Simulation summary

Calculations on TiH3F + H2 → TiH4 + HF (gas-phase protonolysis) with collision-limit rate theory on r²SCAN-D4//ωB97X-D3(BJ) (remark: the same calculation in ωB97M-V missed its lab check on rates; no saddle was found, and the real rate may be far lower) yield an upper bound on log10 k_HPL at 100 °C (k in cm³/molecule/s) of -43.8, an upper bound on log10 k_HPL at 200 °C (k in cm³/molecule/s) of -36.4, an upper bound on log10 k_HPL at 300 °C (k in cm³/molecule/s) of -31.5 and an upper bound on log10 k_HPL at 400 °C (k in cm³/molecule/s) of -28.1. Calculations on the gas-phase ligand exchange Co(tmeda)Cl2 + Al(CH3)3 → Co(tmeda)(CH3)Cl + Al(CH3)2Cl (tmeda: tetramethylethylenediamine) with collision-limit rate theory on PBE0-D3(BJ)//ωB97X-D3(BJ) (remark: not checked against measurements; no saddle was found, and the real rate may be far lower) yield an upper bound on log10 k_HPL at 100 °C (k in cm³/molecule/s) of -13.1, an upper bound on log10 k_HPL at 200 °C (k in cm³/molecule/s) of -12.1, an upper bound on log10 k_HPL at 300 °C (k in cm³/molecule/s) of -11.4 and an upper bound on log10 k_HPL at 400 °C (k in cm³/molecule/s) of -11.0. Calculations on CuCl + HBr → CuBr + HCl (gas-phase protonolysis) with collision theory for hard spheres 5 Å across (remark: not checked against measurements; no saddle was found, and the real rate may be far lower) yield an upper bound on log10 k_HPL at 100 °C (k in cm³/molecule/s) of -9.5, an upper bound on log10 k_HPL at 200 °C (k in cm³/molecule/s) of -9.4, an upper bound on log10 k_HPL at 300 °C (k in cm³/molecule/s) of -9.4 and an upper bound on log10 k_HPL at 400 °C (k in cm³/molecule/s) of -9.4. With collision-limit rate theory on PBE0-D3(BJ)//ωB97X-D3(BJ), we obtain for the gas-phase protolysis HfF4 + HN(CH3)2 → Hf(N(CH3)2)F3 + HF (remark: the same calculation in ωB97M-V missed its lab check on rates; no saddle was found, and the real rate may be far lower; the pair may be trapped as a complex; a second search found a slower path, over a saddle) an upper bound on log10 k_HPL at 100 °C (k in cm³/molecule/s) of -23.2, an upper bound on log10 k_HPL at 200 °C (k in cm³/molecule/s) of -20.3, an upper bound on log10 k_HPL at 300 °C (k in cm³/molecule/s) of -18.4 and an upper bound on log10 k_HPL at 400 °C (k in cm³/molecule/s) of -17.0. With collision-limit rate theory on PW6B95-D3(BJ)//ωB97X-D3(BJ), we obtain for the gas-phase protolysis Ir(acac)(cod) + HN(CH3)2 → Ir(N(CH3)2)(cod) + Hacac (Hacac: acetylacetone (enol), acac: acetylacetonate, cod: 1,5-cyclooctadiene) (remark: the same calculation in ωB97M-V missed its lab check on rates; no saddle was found, and the real rate may be far lower) an upper bound on log10 k_HPL at 100 °C (k in cm³/molecule/s) of -30.6, an upper bound on log10 k_HPL at 200 °C (k in cm³/molecule/s) of -25.8, an upper bound on log10 k_HPL at 300 °C (k in cm³/molecule/s) of -22.6 and an upper bound on log10 k_HPL at 400 °C (k in cm³/molecule/s) of -20.4. With collision-limit rate theory on PW6B95-D3(BJ)//ωB97X-D3(BJ), we obtain for the gas-phase ligand exchange HfHCl3 + BH3 → HfH2Cl2 + BH2Cl (remark: not checked against measurements; no saddle was found, and the real rate may be far lower; the pair may be trapped as a complex) an upper bound on log10 k_HPL at 100 °C (k in cm³/molecule/s) of -23.9, an upper bound on log10 k_HPL at 200 °C (k in cm³/molecule/s) of -20.6, an upper bound on log10 k_HPL at 300 °C (k in cm³/molecule/s) of -18.3 and an upper bound on log10 k_HPL at 400 °C (k in cm³/molecule/s) of -16.8. With collision-limit rate theory on PBE0-D3(BJ)//ωB97X-D3(BJ), we obtain for the gas-phase abstraction SiH(N(CH3)2)3 + Br → SiH(N(CH2)(CH3))(N(CH3)2)2 + HBr (remark: no saddle was found, and the real rate may be far lower) an upper bound on log10 k_HPL at 100 °C (k in cm³/molecule/s) of -9.6, an upper bound on log10 k_HPL at 200 °C (k in cm³/molecule/s) of -9.5, an upper bound on log10 k_HPL at 300 °C (k in cm³/molecule/s) of -9.5 and an upper bound on log10 k_HPL at 400 °C (k in cm³/molecule/s) of -9.4. Calculations on the ligand-exchange pathway from Al(C2H5)Cl2 + Zn(C2H5)2 to Al(C2H5)2Cl + Zn(C2H5)Cl in the gas phase with collision-limit rate theory on PBE0-D3(BJ)//ωB97X-D3(BJ) (remark: not checked against measurements; no saddle was found, and the real rate may be far lower) yield an upper bound on log10 k_HPL at 100 °C (k in cm³/molecule/s) of -9.7, an upper bound on log10 k_HPL at 200 °C (k in cm³/molecule/s) of -9.7, an upper bound on log10 k_HPL at 300 °C (k in cm³/molecule/s) of -9.7 and an upper bound on log10 k_HPL at 400 °C (k in cm³/molecule/s) of -9.8.